Task: estimate the HSE06 on r2SCAN geometries result for an H atom (neighbours Zn at 1.71 Å (which has 3 O), Zn at 1.85 Å (4 O); nearest O at 2.50 and 2.57 Å) with the most spin in its sphere at interstitial H (charge 0; as H on metal; nearest metals Zn at 1.7 Å, Zn at 1.9 Å, In at 2.7 Å, Ga at 2.9 Å and Ga at 3.1 Å) in amorphous InGaZnO4 (cooled at 270 K/ps) (remark: a learned potential made the glass; the structure isn't a minimum in HSE06; this form is never the stable one in HSE06).
Answer: net s spin on the atom (in its PAW sphere) 0.204 electrons